Computed values

PBE+D3(BJ) run on corundum-type In2O3 (0001), 4.9 Å film (remark: doubtful: it includes the strain energy of another functional's geometry) finished: γ_surf = 1.41 J m⁻²
r²SCAN+D3(BJ) run on hexagonal ordered Ge0.5Si0.5C (space group P-6m2, no. 187), gallium on the germanium site, 1 in 9 finished: lattice parameter along the a axis = 3.156 Å, c lattice constant = 6.983 Å, ⟨d_NN⟩ (dopant site, 3-fold coordination) = 1.850 Å, ΔV_atom/V_atom = 0.244 %
PET-OMAD-S (machine-learned potential) run on ScTaC2 (space group P63/mmc), neutral Ta-on-Sc antisite, 32-atom cell, from the pure elements finished: formation energy = -1.26 eV
DFT-LDA run on fluorite-type CoSi2 (space group Fm-3m, no. 225) finished: average DOS within approximately ±0.4 eV of the Fermi level = 0.345 states/eV per atom
DFT (PBE) run on trigonal ordered Ge0.25Si0.75 (11-20) (space group P3m1, no. 156), 11.7 Å film, hydrogen-capped finished: slab thickness between the outermost non-H nuclei = 9.781 Å, d_min (non-H atoms only) = 2.358 Å
r2SCAN meta-GGA run on tetragonal Th2Ga intermetallic (space group I4/mcm, no. 140), (101)-oriented surface, 9.1 Å film finished: average DOS within approximately ±0.2 eV of the Fermi level = 1.061 states/eV per atom
DFT (PBEsol) run on monoclinic ordered In0.5Ga0.5P0.25As0.75 (010) (space group Cm, no. 8), 10.3 Å film finished: electron affinity (EA) = 4.20 eV
DFT (PBE) run on orthorhombic PtNiGeSi (110) (space group Pmm2, no. 25), 7.1 Å film (remark: doubtful) finished: average DOS within approximately ±0.2 eV of the Fermi level = 0.303 states/eV per atom
PBE+D3(BJ) run on La2GaAlO6 (space group R-3), (11-20) surface, 5.4 Å film finished: electron affinity (EA) = 2.45 eV
r2SCAN meta-GGA run on orthorhombic Ti3CN2 (001) (space group Immm, no. 71), 4.5 Å film (remark: doubtful: it includes the strain energy of another functional's geometry) finished: γ_surf = 3.04 J m⁻²
MACE-MPA-0 (machine-learned potential) run on rhombohedral CdPb intermetallic (space group R-3m, no. 166) finished: mean atomic volume = 28.2 Å³/atom
WC run on monoclinic indium gallium aluminum phosphide (InGaAlP3) (space group Cm, no. 8) (remark: doubtful) finished: CBM effective mass = 0.36 m0